Calculated properties

We ran r2SCAN ΔSCF on r2SCAN+rVV10 geometries on a surface Hf atom (bonded to 6 O, and to N of the adsorbate; 3.0 Å below the adsorbate-free surface's top heavy atom) beside intact adsorbed aniline on amorphous HfO₂ with a surface OH density of 6.7 nm⁻² (surface coverage 0.84 nm⁻²) (remark: its lab check passed, but had no case like this; one small patch, and a learned potential made the glass; less sure for a transition metal in a compound) and found that its Hf 4f7/2 CLS relative to the substrate component is 0.31 eV, its initial-state part of BE(Hf 4f7/2) − BE(substrate Hf 4f7/2) is 0.22 eV and its final-state component of the Hf 4f7/2 CLS (referenced to the substrate line) is 0.09 eV.

When a Hf atom (bonded to 4 F, and to 2 O of the surface) of intact adsorbed HfF4 on α-cristobalite SiO2(101) with 4.9 single silanols per nm² (coverage 0.61 per nm²) is calculated with r2SCAN ΔSCF on r2SCAN+rVV10 geometries (remark: not checked against measurements; less sure for a transition metal in a compound), the EB(Hf 4f7/2) − EB(Hf 4f7/2 of Hf bonded to 4 F in gas-phase HfF₄) is -1.57 eV, the initial-state contribution to the Hf 4f7/2 core-level shift relative to Hf bonded to 4 F in gas-phase HfF₄ is -0.51 eV and the final-state contribution to the Hf 4f7/2 core-level shift relative to Hf bonded to 4 F in gas-phase HfF₄ is -1.06 eV.